{"compound": "rock salt AlN with Ca on 8.33% of the cation sites and Hf on 8.33% of the cation sites", "system": "stress-free, one quasi-random Al40Ca4Hf4N48 cell", "method": "PBEsol", "remark": "not checked against measurements", "a [angstrom]": 4.179}